{"compound": "Bi₄Ta₂O₁₁", "space_group": "P-1, no. 2", "system": "germanium replacing bismuth (Ge_Bi) (site 3 of 4), 1 in 8", "method": "AM05", "net spin magnetization integrated over the cell [μ_B]": 0.998, "highest spin moment of any atom [μ_B]": 0.337}
{"compound": "WTi₂O₆", "space_group": "C222, no. 21", "system": "niobium replacing tungsten (Nb_W), 1 in 4", "method": "HSE12s", "net spin magnetization integrated over the cell [μ_B]": 7, "highest spin moment of any atom [μ_B]": 0.690}
{"compound": "K₂TlFeO₄", "space_group": "I-4, no. 82", "system": "lead replacing iron (Pb_Fe), 1 in 4", "method": "TASK", "remark": "not the ground state", "net spin magnetization integrated over the cell [μ_B]": 16, "highest spin moment of any atom [μ_B]": 4.031}
{"compound": "Ag₂ZnCl₄", "space_group": "I-4, no. 82", "system": "selenium replacing chlorine (Se_Cl), 12.5% Se", "method": "r²SCAN+D3(BJ)", "net spin magnetization integrated over the cell [μ_B]": 1}
{"compound": "β-B₃Si", "system": "iron replacing boron (Fe_B) (site 2 of 4), 1 in 48", "method": "r2SCAN meta-GGA", "net spin magnetization integrated over the cell [μ_B]": 1, "highest spin moment of any atom [μ_B]": 0.998}
{"compound": "HgZn₃S₃Te", "space_group": "Cm, no. 8", "system": "neutral vacancy on the mercury sublattice (V_Hg), 32-atom cell", "method": "r²SCAN+D3(BJ)", "remark": "doubtful: the moment doesn't fit the electron count, so bands are partly filled on this k-mesh", "net spin magnetization integrated over the cell [μ_B]": 0.667, "highest spin moment of any atom [μ_B]": 0.119}
{"compound": "MgCu₂P₂O₈", "space_group": "P1, no. 1", "system": "neutral vacancy on the copper sublattice (V_Cu) (site 2 of 2), 26-atom cell", "method": "DFT (PBEsol)", "net spin magnetization integrated over the cell [μ_B]": 1, "highest spin moment of any atom [μ_B]": 0.649}
{"compound": "strontium tellurate (SrTeO₄)", "space_group": "I4₁/a, no. 88", "system": "neutral vacancy on the strontium sublattice (V_Sr), 24-atom cell", "method": "r2SCAN meta-GGA", "net spin magnetization integrated over the cell [μ_B]": 2, "highest spin moment of any atom [μ_B]": 0.436}
{"compound": "BaFeTeO6", "space_group": "P312", "system": "neutral Te interstitial, 27-atom cell", "method": "DFT (PBEsol)", "net spin magnetization integrated over the cell [μ_B]": 6, "highest spin moment of any atom [μ_B]": 1.394}
{"compound": "Ag₂HgSnS₂Se₂", "space_group": "Fmm2, no. 42", "system": "arsenic replacing sulfur (As_S), 25% As", "method": "r2SCAN meta-GGA", "remark": "doubtful", "net spin magnetization integrated over the cell [μ_B]": 0.027, "highest spin moment of any atom [μ_B]": 0.008}
{"compound": "Ca₂H₃Br", "space_group": "P-3m1, no. 164", "system": "neutral vacancy on the bromine sublattice (V_Br), 54-atom cell", "method": "DFT (PBEsol)", "net spin magnetization integrated over the cell [μ_B]": 1, "highest spin moment of any atom [μ_B]": 0.018}
{"compound": "PbZnTe₂", "system": "neutral vacancy on the lead sublattice (V_Pb) in a sheet, 36-atom cell", "method": "r2SCAN meta-GGA", "net spin magnetization integrated over the cell [μ_B]": 2, "highest spin moment of any atom [μ_B]": 0.373}
{"compound": "Mg₂AgInS₄", "space_group": "I-42m, no. 121", "system": "bismuth replacing magnesium (Bi_Mg), 1 in 10", "method": "AM05", "remark": "doubtful", "net spin magnetization integrated over the cell [μ_B]": 0.279, "highest spin moment of any atom [μ_B]": 0.092}
{"compound": "hexagonal cadmium(II) telluride", "system": "cobalt replacing cadmium (Co_Cd), 1 in 18", "method": "DFT (PBEsol)", "net spin magnetization integrated over the cell [μ_B]": 3, "highest spin moment of any atom [μ_B]": 2.049}
{"compound": "BaPd2S4", "space_group": "P21/m", "system": "Bi substituting for S (next to 1 S), 1 in 16", "method": "vdW-DF2", "net spin magnetization integrated over the cell [μ_B]": 1, "highest spin moment of any atom [μ_B]": 0.505}
{"compound": "GaAl₃As₃Sb", "space_group": "P3m1, no. 156", "system": "neutral vacancy on the arsenic sublattice (V_As) (next to 3 Al and 1 Ga), 32-atom cell", "method": "DFT (PBEsol)", "remark": "doubtful", "net spin magnetization integrated over the cell [μ_B]": 0.440, "highest spin moment of any atom [μ_B]": 0.038}